Computed values

## reaction Pt(acac)2(g) → Pt(s) + 3 C2H2(g) + 4 CO(g) + 4 H2(g), acac: acetylacetonate
ωB97M(2) with measured sublimation enthalpies results
remark: the same calculation in ωB97M-V missed its lab check
reaction enthalpy at 298 K: 9.26 eV

## reaction Ru(Me-amd)2(CO)2(g) + 6 AlH3(N(CH3)3)(g) → RuAl6(s) + 6 N(CH3)3(g) + 4 HCN(g) + 2 CO(g) + 8 H2(g) + 4 CH4(g), Me-amd: N,N'-dimethylacetamidinate
ωB97M-V with measured sublimation enthalpies and rev-vdW-DF2's formation energy of the solid results
remark: this method missed its lab check
reaction enthalpy at 298 K: 1.57 eV

## reaction 1/4 [Al(N(CH3)2)3]2(g) + Cu(P(CH3)3)Cp(g) → Cu(s) + 1/2 Al(N(CH3)2)2Cp(g) + 1/2 CpH(g) + P(CH3)3(g) + 1/2 CH3NCH2(g)
ωB97M(2) with measured sublimation enthalpies results
remark: the same calculation in ωB97M-V missed its lab check
reaction enthalpy at 298 K: 1.42 eV

## reaction MoF5(g) + 5/4 SiHCl3(g) + 5/4 H2(g) → Mo(s) + 5/4 SiF4(g) + 15/4 HCl(g)
ωB97M-V with measured sublimation enthalpies results
remark: this method missed its lab check
reaction enthalpy at 298 K: -4.29 eV

## reaction NiCp2(g) + 25/2 O2(g) → Ni(s) + 10 CO2(g) + 5 H2O(g)
ωB97M(2) with measured sublimation enthalpies results
remark: the same calculation in ωB97M-V missed its lab check
reaction enthalpy at 298 K: -55.01 eV

## the reaction Ti(N(CH3)2)3Cp(g) + 2 SiH4(g) → TiSi2(s) + C2H4(g) + 3 HCN(g) + 6 CH4(g)
CCSD(T) with measured sublimation enthalpies and rev-vdW-DF2's formation energy of the solid results
reaction enthalpy at 298 K: -0.68 eV

## reaction 2 Al(CH3)3(g) + WO2Cl2(g) → W(s) + 2 AlCl(g) + 2 CO(g) + 3 H2(g) + 4 CH3(g)
ωB97M(2) with measured sublimation enthalpies results
remark: the same calculation in ωB97M-V missed its lab check
reaction enthalpy at 298 K: 11.77 eV

## reaction ScCp2Cl(g) + 2 SiH4(g) → ScSi(s) + 2 CpH(g) + SiH3Cl(g) + 3/2 H2(g)
CCSD(T) with measured sublimation enthalpies and rev-vdW-DF2's formation energy of the solid results
reaction enthalpy at 298 K: 1.89 eV

## reaction Ru(acac)2(CO)2(g) + 1/2 Si2H6(g) → Ru(s) + SiH3OC(CH3)(CHC(CH3)(O))(g) + 7/2 CHCOH(g) + 1/4 O2(g), acac: acetylacetonate
CCSD(T) with measured sublimation enthalpies results
reaction enthalpy at 298 K: 10.46 eV

## reaction consuming 5 MoF6(g) and 13 SiH3CH3(g) and releasing 10 SiF3CH3(g), 18 H2(g) and 3 CH4(g) per Mo5Si3(s) formed
ωB97M(2) with measured sublimation enthalpies and rev-vdW-DF2's formation energy of the solid results
remark: the same calculation in ωB97M-V missed its lab check
reaction enthalpy at 298 K: -47.71 eV

## reaction Mo(C6H6)2(g) + 2 SiH3N(CH3)2(g) → MoSi2(s) + C6H6(g) + 2 CH3NCH2(g) + 3 C2H2(g) + 4 H2(g)
CCSD(T) with measured sublimation enthalpies and rev-vdW-DF2's formation energy of the solid results
reaction enthalpy at 298 K: 5.36 eV

## reaction Rh(C2H4)2(acac)(g) + 43/6 O3(g) → Rh(s) + 7 CO2(g) + 2 CO(g) + 15/2 H2O(g), acac: acetylacetonate
CCSD(T) with measured sublimation enthalpies results
reaction enthalpy at 298 K: -58.08 eV